We ran r²SCAN on interstitial H near the Si(111)/SiO2 interface (z = 0.1 Å into a-SiO2 (z = 0 at interface 2), nearest bonded atoms 2 Si at q = +1 and 1 Si at q = -1) (remark: one site in one model; shallow levels aren't counted) and found that its most stable defect charge state with the Fermi energy at the top of the silicon valence band is 1 e and its equilibrium charge state at EF = EC in Si is -1 e.